| Compound | Case | Theory | Remark | ³¹P Fermi contact hyperfine constant [MHz] | b(³¹P) (A∥ = a + 2b) [MHz] |
|---|---|---|---|---|---|
| GaP | substitutional Cr impurity at the Ga site, charge 0, spin 3/2, about C3v symmetry, nucleus: P with 3 Ga at 2.35 to 2.38 Å and 1 Cr at 2.36 Å, 2.36 Å from the atom with the most spin, mean of 3 alike | r²SCAN on HSE06 geometries | the isotropic part lacks core polarization | -57.5 | -11.0 |